Simulation summary

orthorhombic Hf₂N₂Te [Immm, #71]; LC-ωPBE; theoretical smallest direct gap 6.542 eV
trigonal PtSn₂Mo₂S₁₀ [P3̄m1, #164]; DFT (PBEsol); density of states within about 0.4 eV of the Fermi level 0.275 states/eV per atom; largest spin moment on one atom 0.000 μB
hexagonal VLiTe₂ [P6₃/mmc, #194]; HSE06 hybrid DFT; volume 21.1 Å³/atom
trigonal Pd₂Pt [P3̄m1, #164], +2% biaxial strain parallel to (0001); SCAN; volume 15.0 Å³/atom